Calculated properties

crystal  symmetry  theory  mean interband ε2 from 800 to 2500 nm
Ti4GaC2P  P-6m2  DFT-r2SCAN  21
SrYSb  I4/mmm  r2SCAN+rVV10  7.9